Q: What does r2SCAN+rVV10 give for the 121Sb Mössbauer spectrum of Sb2OS2 (P4/nmm)?
A: The site-averaged isomer shift δIS (rel. to InSb) is -7.34 mm/s.

Q: What does r²SCAN give for the 121Sb Mössbauer spectrum of TiNbSi2Sb2 (P4mm)?
A: The site-averaged isomer shift δIS (rel. to InSb) is 0.26 mm/s.